Simulation summary

r2SCAN gives HfTi3CN3 in Pm-3m a density of 7.62 g/cm³, an energy above competing phases of 38 meV/atom, a cohesive energy of 7.01 eV/atom and a states at Fermi level of 0.36 per eV per atom. r2SCAN predicts that K5LiSb2 in P63/mmc has a density of 2.27 g/cm³, an energy above competing phases of 20 meV/atom and a cohesive energy of 1.94 eV/atom. r2SCAN predicts that triclinic NbS₂F₂ in P-1, #2 has a density of 3.71 g/cm³, an energy above competing phases of 12 meV/atom and a cohesive energy of 4.87 eV/atom. PBEsol predicts that hexagonal TiCu₂Be₃ in P6/mmm, #191 has a density of 5.26 g/cm³ and a states at Fermi level of 0.34 per eV per atom.